DFT results

| crystal | symmetry | case | functional | remark | result |
|---|---|---|---|---|---|
| Ir2Co13 | P-1 | - | r²SCAN | - | cell volume per atom 11.5 Å³ per atom |
| In3Fe | P42/mnm | - | r2SCAN+rVV10 | - | bulk elastic modulus 70 GPa |
| NbScGe | P4/nmm | - | r²SCAN | - | maximum on-site magnetic moment 0.27 μ_B; spontaneous magnetization 0.13 T; absolute DOS spin polarization at E_F 26 %; energy of the lowest non-ferromagnetic order relative to the ferromagnetic state 5 meV per magnetic atom |
| SnCdAsP | I212121 | - | HSE06 with spin-orbit coupling | - | ΔE_g (smallest vertical gap minus band gap, HSE06 with SOC) 0.00 eV; HSE06 energy gap without minus with spin-orbit interaction 0.05 eV |
| MgSb2Se4 | C2/m | - | DD-RSH-CAM with spin-orbit coupling | - | calculated E_gap 1.56 eV |
| ordered Mg0.75Hg0.25O | Pm-3m | - | HSE06 | or more | minimum vertical separation between the two lowest conduction bands near the CBM (HSE06) 3 eV |
| ZnCu2SiSe2S2 | C2 | - | HSE06 | - | calculated E_gap 2.06 eV |
| Ge3P4 | P-43m | (100)-oriented surface | r²SCAN | - | VBM depth below vacuum 5.20 eV |